{"formula": "tetragonal MnFe3Al4", "sg": "P4/mmm", "xc": "r²SCAN", "maximum local moment m_max [Bohr magnetons]": 2.98, "μ_0M_s [T]": 0.06, "abs((N_↑ − N_↓)/(N_↑ + N_↓)) at EF [%]": 14, "ferromagnetic stabilization energy relative to the lowest competing magnetic order [meV per magnetic atom]": -78}